{"compound": "ordered CdSe0.6Te0.4", "space_group": "Imm2", "method": "PET-OMat-S+D3(BJ) (machine-learned potential)", "mean atomic volume [Å3/atom]": 30.9}